Computed values

According to rev-vdW-DF2, Si-terminated hexagonal MoSi2(10-11) covered with atomic iodine (1.07 nm² cell) (remark: the surface itself rearranges) has a work function (3.7 per nm²) of 4.72 eV, a mean Bader charge per adsorbate (3.7 per nm²) of -0.37 e, a work function (4.7 per nm²) of 4.83 eV, a mean Bader charge per adsorbate (4.7 per nm²) of -0.36 e, a work function (6.6 per nm²) of 5.07 eV and a mean Bader charge per adsorbate (6.6 per nm²) of -0.35 e.
According to one-shot HSE06 on r2SCAN+rVV10 orbitals and geometries, a free-standing (0001) film of 8 cation layers cut from α (corundum, R-3c) Al2O3 (indexed on a 4.8 × 4.8 × 13.0 Å cell, at +2% biaxial strain, bare) (remark: this method missed its lab check; the k-mesh can miss a band edge) has an ionisation energy (from the bulk band edge, mean of both faces) of 7.74 eV.
According to DD-PBE0 on HSE06 geometries, B on the Ge site adjacent to a Si monovacancy in zinc blende Si0.5Ge0.5 [F-43m] (an ordered alloy, charge -1, spin 1, about C3v symmetry, nucleus: Si with 4 Ge at 2.40 to 2.42 Å, 2.42 Å from the atom with the most spin, mean of 3 alike) (remark: the ground state is unsure; the isotropic part lacks core polarization) has an isotropic ²⁹Si hyperfine coupling a of -4.28 MHz and an axial ²⁹Si hyperfine coupling b (A∥ = a + 2b) of -1.09 MHz.
According to PBE0-D3(BJ)//ωB97X-D3(BJ), the gas-phase dissociative ionization e⁻ + mmp → Me2CO + CH2OMe⁺ + 2 e⁻ (parent molecule: 1-methoxy-2-methyl-2-propoxyl radical) (remark: not checked against measurements) has a thermochemical threshold energy at 0 K of 7.15 eV.
At the DFT-r2SCAN level, Pt on the Ga site in InGaZnO4 (IGZO) [P2/m] (with its cations ordered, net spin 1 μB at charge 0 and 0 μB at charge -1) (remark: such energies were too low in their lab check) shows a vertical photoionization energy (electron release from charge -1) of 1.24 eV and a vertical emission energy if radiative (hole capture at charge -1) of 0.55 eV.
According to r2SCAN+rVV10 on r2SCAN geometries, amorphous CaMgSi2O6 with one added Co atom (charge +3, Fermi level at mid-gap, mean over cells' lowest sites) (remark: not checked against measurements; a learned potential made the glass) has a solution energy (against bulk Co) of 2.82 eV and a solution energy (against a free Co atom) of -2.07 eV.
According to PBE0-D3(BJ)//ωB97X-D3(BJ), the gas-phase dissociative electron attachment e⁻ + ZnCpMe → ZnCp + CH3⁻ (remark: not checked against measurements) has a thermochemical threshold energy at 0 K of 3.04 eV.
According to HSE06 on r2SCAN+rVV10 geometries, the antipolar Pbca polymorph of ZrO2 with germanium on 6.25% of the metal sites (each cation plane normal to the polar phase's b axis filled before the adjacent one is started) (stress-free, Zr30Ge2O64 cell) (remark: not checked against measurements) has an energy relative to the polar Pca21 phase of 26.2 meV per formula unit.